Calculated properties

Formula & Symmetry & Functional & Result & measured \\
\hline
K$_3$TaCl$_2$F$_6$ & P-3m1, no. 164 & DFT-HSE06 & calculated E$_g$ (direct) 5.32 eV; calculated band gap including spin-orbit coupling 5.18 eV; calculated smallest same-k valence-to-conduction gap with SOC 5.18 eV & - \\
MnIn$_2$F$_4$ & I4/mmm, no. 139 & r²SCAN+U & calculated E$_g$ (direct) 2.39 eV & - \\
SrLaTiO4 & Aem2 & r²SCAN+U & calculated E$_g$ (direct) 0.73 eV & - \\
SrCuAlSe$_3$ & P2$_1$/m, no. 11 & DFT-HSE06 & calculated E$_g$ (direct) 1.76 eV; calculated band gap including spin-orbit coupling 1.75 eV & - \\
Cs4PCl & R-3m & DFT-HSE06 & calculated E$_g$ (direct) 0.91 eV; calculated band gap including spin-orbit coupling 0.49 eV & - \\
K$_3$LiSiO$_4$ & P2$_1$/c, no. 14 & DFT-HSE06 & calculated E$_g$ (direct) 5.53 eV; calculated band gap including spin-orbit coupling 5.53 eV & - \\
CoHfF$_6$ & C2/m, no. 12 & DFT-HSE06 & calculated E$_g$ (direct) 5.21 eV; calculated band gap including spin-orbit coupling 5.20 eV & - \\
CsTlSe & P4/nmm, no. 129 & DFT-HSE06 & calculated E$_g$ (direct) 1.51 eV; calculated band gap including spin-orbit coupling 1.48 eV; calculated smallest same-k valence-to-conduction gap with SOC 1.48 eV & - \\
Tl$_2$HgSiSe$_4$ & I-42m, no. 121 & GW (G0W0 from r²SCAN) & calculated E$_g$ (direct) 1.74 eV; QP renormalization factor Z$_{VBM}$ 0.77; Z$_{CBM}$ 0.80; calculated band gap including spin-orbit coupling 1.51 eV; calculated smallest same-k valence-to-conduction gap with SOC 1.51 eV & - \\
C$_{20}$H$_{17}$NO & P-1, no. 2 & DFT-HSE06 & calculated E$_g$ (direct) 4.06 eV; calculated band gap including spin-orbit coupling 4.04 eV & - \\
UCe$_3$Li$_3$Se$_8$ & R$\bar{3}$m, No. 166 & DFT-HSE06 & calculated E$_g$ (direct) 2.24 eV & - \\
MgTe & I4/m, no. 87 & r²SCAN+rVV10 & calculated E$_g$ (direct) 3.04 eV; calculated band gap including spin-orbit coupling 2.88 eV & MgTe (zincblende, F-43m): band gap = 3.4 eV (direct, low temperature) \\
Ba3Si2As4 & C2/c & DFT-HSE06 & calculated E$_g$ (direct) 1.40 eV; calculated band gap including spin-orbit coupling 1.31 eV & - \\
C10H18OS4 & P21 & DFT-HSE06 & calculated E$_g$ (direct) 4.44 eV; calculated band gap including spin-orbit coupling 4.29 eV & - \\
Tl$_2$SrP$_2$O$_6$ & C2/m, no. 12 & DFT-HSE06 & calculated E$_g$ (direct) 4.75 eV; calculated band gap including spin-orbit coupling 4.30 eV; calculated smallest same-k valence-to-conduction gap with SOC 4.49 eV & - \\
PbBrCl & R-3m, no. 166 & DFT-HSE06 & calculated E$_g$ (direct) 3.66 eV; calculated band gap including spin-orbit coupling 2.94 eV; calculated smallest same-k valence-to-conduction gap with SOC 3.10 eV & - \\